Calculated properties

HfO2(-111) (monoclinic, clean surface), Hf atom (bonded to 3 N and 5 C, and to 2 O of the surface) of intact adsorbed HfCp(NMe2)3, adsorbed at a surface density of 0.76 × 10¹⁴ per cm² by PBEsol ΔSCF on r2SCAN+rVV10 geometries (remark: its lab check passed, but had no case like this; less sure for a transition metal in a compound) => Hf 4f7/2 core-level shift with respect to the substrate line -0.39 eV